First-principles data

r²SCAN+rVV10 predicts that an inhibitor layer of (dimethylamino)trimethylsilane (bound by SiMe3(NMe2) → SiC5H14N* + ½ H2) on pristine Mo(110) (1.54 nm² surface unit cell) (remark: this method missed its lab check on layers' densities and losses) has a θ_sat, until sites run out or further molecules gain over 1.1 eV less than the first of 2.0 molecules per nm².
RPBE//r²SCAN+rVV10 gives an inhibitor layer of diethyl disulfide (bound by Et2S2 → 2 C2H5S*) on pristine Ru(0001) (1.57 nm² surface unit cell) (remark: r2SCAN+rVV10 missed its lab check on layers' densities and losses) a θ_sat, until sites run out or further molecules gain over 2.2 eV less than the first of 1.9 molecules per nm².
optB88-vdW//r²SCAN+rVV10 gives an inhibitor layer of benzaldehyde (bound by benzaldehyde + H* → C7H7O*) on a-SiO2 with a surface OH coverage of 4.1 per nm² (1.45 nm² surface unit cell) (remark: r2SCAN+rVV10 missed its lab check on layers' densities and losses; one patch of a glass that a learned potential made; the slab has a lower form; this layer may not form) a θ_sat, until sites run out or further molecules gain over 0.5 eV less than the first of 3.4 molecules per nm².
r²SCAN+rVV10 gives an inhibitor layer of octylphosphonic acid (bound by OctPO3H2 → PC8H18O3* + ½ H2) on bare Cu(111) (1.48 nm² cell) (remark: this method missed its lab check on layers' densities and losses) a θ_sat, until sites run out or further molecules gain over 1.4 eV less than the first of 5.4 molecules per nm².
r²SCAN+rVV10 gives an inhibitor layer of aniline (bound by aniline + OH* → C6H6N* + H2O) on amorphous MoO3 with 4.1 × 10¹⁴ OH/cm² (model of Mo native oxide) (1.46 nm² surface unit cell) (remark: this method missed its lab check on layers' densities and losses; one patch of a glass that a learned potential made; this layer may not form) a θ_sat, until sites run out or further molecules gain over 0.5 eV less than the first of 2.7 molecules per nm².
r²SCAN+rVV10 gives an inhibitor layer of acetylacetone (enol) (bound by Hacac + NH2* → C5H7O2* + NH3) on a-Si3N4 with an areal density of 4.3 per nm² for NH2 and 4.3 per nm² for NH (1.16 nm² surface unit cell) (remark: this method missed its lab check on layers' densities and losses; one patch of a glass that a learned potential made; the slab has a lower form; this layer may not form) a θ_sat, until sites run out or further molecules gain over 0.5 eV less than the first of 3.4 molecules per nm².
r²SCAN+rVV10 predicts that an inhibitor layer of CF3C2H4SH (bound by CF3C2H4SH + OH* → C3H4SF3* + H2O) on a-Al2O3 with a surface OH coverage of 7.2 per nm² (1.11 nm² surface unit cell) (remark: this method missed its lab check on layers' densities and losses; one patch of a glass that a learned potential made; the full layer is unfavourable at 200 °C and 100 Pa; the slab has a lower form) has a θ_sat, until sites run out or further molecules gain over 0.5 eV less than the first of 2.7 molecules per nm².
rev-vdW-DF2//r²SCAN+rVV10 gives an inhibitor layer of butanal (bound by butanal → C4H7O* + ½ H2) on bare TiN(100) surface (1.78 nm² surface unit cell) (remark: r2SCAN+rVV10 missed its lab check on layers' densities and losses) a θ_sat, until sites run out or further molecules gain over 0.7 eV less than the first of 5.6 molecules per nm².
rev-vdW-DF2//r²SCAN+rVV10 gives an inhibitor layer of butanethiol (bound by BuSH + Cl* → C4H9S* + HCl) on Si(100)-(2×1), with one Cl on each dimer atom (1.18 nm² cell) (remark: r2SCAN+rVV10 missed its lab check on layers' densities and losses; the full layer is unfavourable at 200 °C and 100 Pa; this layer may not form) a θ_sat, until sites run out or further molecules gain over 0.5 eV less than the first of 6.8 molecules per nm².
optB88-vdW//r²SCAN+rVV10 gives an inhibitor layer of hexanethiol (bound by HexSH → C6H13S* + ½ H2) on pristine W(110) (1.48 nm² surface unit cell) (remark: r2SCAN+rVV10 missed its lab check on layers' densities and losses) a θ_sat, until sites run out or further molecules gain over 2.0 eV less than the first of 6.1 molecules per nm².
HSE06-D3(BJ)//r²SCAN+rVV10 gives an inhibitor layer of acetic acid (bound by AcOH + OH* → C2H3O2* + H2O) on wurtzite CoO(0001) with 5.7 bridging OH per nm² (a model of native cobalt oxide) (1.40 nm² surface unit cell) (remark: r2SCAN+rVV10 missed its lab check on layers' densities and losses) a θ_sat, until sites run out or further molecules gain over 1.0 eV less than the first of 5.7 molecules per nm².
r²SCAN+rVV10 predicts that an inhibitor layer of butylphosphonic acid (bound by BuPO3H2 → PC4H10O3* + H*) on bare C54-TiSi2(001) (1.57 nm² cell) (remark: this method missed its lab check on layers' densities and losses; sensitive to the site; the slab has a lower form) has a θ_sat, until sites run out or further molecules gain over 1.7 eV less than the first of 3.8 molecules per nm².
HSE06-D3(BJ)//r²SCAN+rVV10 predicts that an inhibitor layer of CF3COOH (bound by CF3COOH + OH* → C2O2F3* + H2O) on a-HfO2 with a surface OH coverage of 6.7 per nm² (1.19 nm² surface unit cell) (remark: r2SCAN+rVV10 missed its lab check on layers' densities and losses; one patch of a glass that a learned potential made) has a θ_sat, until sites run out or further molecules gain over 1.0 eV less than the first of 4.2 molecules per nm².